We ran r2SCAN on SrCaIr3Rh in R3m and found that its density of states within about 0.4 eV of the Fermi level is 0.897 states/eV per atom.
We ran rVV10 on C7H3AtN4 in P2_1 (P = 1.5 GPa) and found that its hole mass (harmonic mean over directions) is 0.917 m_e.